trigonal K4SeSO6 (P3m1, No. 156), biaxial ε∥ = -3%, (0001) plane | DFT (LDA) | E(ε) − E(0) 7.440 meV per atom | average in-plane normal stress (+ tensile, − compressive) -2.370 GPa
tetragonal ZnGeP2 (P-4m2, No. 115), biaxial ε∥ = +1%, (001) plane | DFT (r2SCAN) | E(ε) − E(0) 1.722 meV per atom | average in-plane normal stress (+ tensile, − compressive) 1.421 GPa